Computed values

PBEsol gives a neutral Pt-on-Pd antisite (site 2 of 7) in PtPd14Bi (Amm2) (32-atom cell) a N(E) within ~0.4 eV of EF of 1.488 states/eV per atom.

TASK gives the (100) surface of CASN (P2₁) (9.8 Å thick film) a valence band maximum below the vacuum level of 3.52 eV.

r²SCAN+rVV10 gives the (10-10) surface of Co5Ni (P-62m) (3.7 Å film) an E_surf of 2.93 J/m^2.

r2SCAN predicts that ZrTa₄C₅ (zirconium tantalum carbide) (I4/mmm) has a length of lattice vector a of 3.189 angstrom, a cell length c of 22.50 angstrom, a mass per unit volume of 12.70 g/cm³, a mean distance to the closest neighbouring atom of 2.226 angstrom and a minimum nearest-neighbour distance of 2.210 angstrom.

PET-OMat-S+D3(BJ) (machine-learned potential) gives Mg substituting for Bi (site 1 of 2) in rhombohedral BaBiO3 (R-3) (1 in 6) a substitutional energy of -2.18 eV.

PET-OMAD-S (machine-learned potential) predicts that the (100) surface of TiV₂WN₂ (titanium vanadium tungsten nitride) (Imm2) (5.9 Å thick film) has an E_surf of 2.24 J/m^2.

r²SCAN+D3(BJ) gives a neutral Pt vacancy (next to 5 Se and 1 Te) in a sheet of Pt2Se3Te (24-atom cell) (remark: doubtful) a work function Φ of 5.29 eV.

HSE06 gives a barium-for-strontium substitution (Ba_Sr) in SrSnS₂ (strontium tin sulfide) (Cm) (Ba doping level: 25%) a theoretical widest DOS gap near the Fermi level EF of 1.058 eV and a theoretical electronic gap between occupied and empty levels of 1.058 eV.

HSE06 predicts that a phosphorus-for-sulfur substitution (P_S) (next to 2 Ac, 3 Na and 1 Y) in Na₂AcYS₄ (sodium actinium yttrium sulfide) (P2/m) (on 1 of 16 sublattice sites) has a theoretical widest DOS gap near the Fermi level EF of 1.466 eV, a theoretical electronic gap between occupied and empty levels of 0.979 eV and a net spin magnetisation per cell of 1 Bohr magnetons.

SevenNet-l3i5 (machine-learned potential) gives the Rh-Co-Ni-Ru compound Rh₄Co₆NiRu (P1̄) an average volume per atom of 12.4 A^3/atom.

r²SCAN+SOC gives a neutral Al vacancy (next to 1 As and 3 P) in In4Al3P2As5 (Cm) (56-atom cell) a theoretical electronic gap between occupied and empty levels of 0.000 eV.

HSE03 predicts that the (100) surface of ordered Cd₀.₂Zn₀.₈O (I4̄) (3.7 Å thick film) has an electron affinity (EA) of 4.49 eV.

MS-B86bl gives a neutral ruthenium monovacancy (V_Ru) in Ru-Rh-Al compound Ru₂RhAl₃ (P4/mmm) (24 atoms per supercell) a N(E) within ~0.4 eV of EF of 0.487 states/eV per atom.

PBEsol gives a lead-for-rhodium substitution (Pb_Rh) in RhFeNi₂O₆ (rhodium iron nickel oxide) (R3) (on 1 of 4 sublattice sites) (remark: doubtful: the cell isn't fully relaxed) a net spin magnetisation per cell of 11 Bohr magnetons and a maximum spin magnetic moment on a single atom of 1.295 Bohr magnetons.

HSE06 gives the (010) surface of In3GaPSb3 (Cm) (6.6 Å film) a theoretical band gap of 0.77 eV.

mBEEF gives a (110) film of IrRh4 (about 8 Å thick ({210} on the underlying cubic axes), with Co for the outermost Rh) a net magnetization of 0.46 Bohr magnetons per atom.